{"formula": "bare a-HfO₂", "case": "tricarbonyl(trimethylenemethane)ruthenium adsorbed, surface cell area 1.19 nm²", "xc": "HSE06-D3(BJ)//r2SCAN+rVV10", "remark": "not checked against measurements; one patch of a glass that a learned potential made; the adsorbed molecule has a nearly broken bond", "molecular adsorption energy (negative if bound) [eV]": -1.22}
{"formula": "clean (110) surface of tungsten", "case": "reaction Mo(cht)(CO)3 → C10H7MoO3* + H* (by C-H scission; Mo(cht)(CO)3 = tricarbonyl(cycloheptatriene)molybdenum) at a full inhibitor layer of aniline (bound by aniline → C6H6N* + ½ H2; 2.7 per nm²), less one molecule per cell,, surface cell area 1.48 nm², p = 10 Pa", "xc": "transition-state theory on optB88-vdW//r2SCAN+rVV10", "remark": "not checked against measurements; with estimated vibrations", "Arrhenius activation energy referenced to the adsorbed state at 250 °C [eV]": 0.50, "decadic logarithm of the rate coefficient in s⁻¹ for reaction out of the adsorbed state at 250 °C": 8.3, "log10 of the rate constant of the reverse reaction in s⁻¹ at 250 °C": 4.0, "log10 of the probability of reaction per gas-surface collision at 250 °C": -0.3}
{"formula": "clean (111) surface of copper", "case": "reaction Ru(EtCp)(NC4H4) → Ru(EtCp)* + NC4H4* (Ru(EtCp)(NC4H4) = (ethylcyclopentadienyl)(pyrrolyl)ruthenium) at a full inhibitor layer of aniline (bound by aniline → C6H6N* + ½ H2; 5.4 per nm²), less one molecule per cell,, surface cell area 1.48 nm²", "xc": "r2SCAN+rVV10", "remark": "not checked against measurements; a surface atom is drawn up, over an unknown barrier", "reaction energy from the separated reactants to the adsorbed products [eV]": 1.12}
{"formula": "pristine (100) surface of TiN", "case": "full inhibitor layer of pinacolborane (bound by HBpin → HBpin*), 1.78 nm² supercell, coverage of 2.2 molecules/nm²", "xc": "rev-vdW-DF2//r2SCAN+rVV10", "remark": "r2SCAN+rVV10 missed its lab check on layers' densities and losses; its electronic state is in doubt", "layer-averaged reaction energy per molecule [eV]": -1.54}
{"formula": "amorphous SiO₂ surface bearing 4.1 OH groups per nm²", "case": "MoO2Cl2 adsorbed on a full inhibitor layer of benzoic acid (bound by PhCOOH + OH* → C7H5O2* + H2O; 3.4 per nm²), less one molecule per cell,, surface cell area 1.45 nm²", "xc": "ωB97M-V//r2SCAN+rVV10", "remark": "not checked against measurements; one patch of a glass that a learned potential made; the slab has a lower form", "molecular adsorption energy (negative if bound) [eV]": -0.97}
{"formula": "clean (0001) surface of ruthenium", "case": "reaction Ru(tmm)(CO)3 → Ru(tmm)(CO)2* + CO* (Ru(tmm)(CO)3 = tricarbonyl(trimethylenemethane)ruthenium) at a full inhibitor layer of benzoic acid (bound by PhCOOH → C7H5O2* + ½ H2; 1.9 per nm²), less one molecule per cell,, surface cell area 1.57 nm², p = 10 Pa", "xc": "transition-state theory on rev-vdW-DF2//r2SCAN+rVV10", "remark": "not checked against measurements; from a constrained structure, not a true saddle; with estimated vibrations", "Arrhenius activation energy referenced to the adsorbed state at 250 °C [eV]": 0.17, "decadic logarithm of the rate coefficient in s⁻¹ for reaction out of the adsorbed state at 250 °C": 11.5, "log10 of the rate constant of the reverse reaction in s⁻¹ at 250 °C": 9.5, "log10 of the forward rate per site in s⁻¹ at 250 °C, ignoring the reverse reaction": 4.2}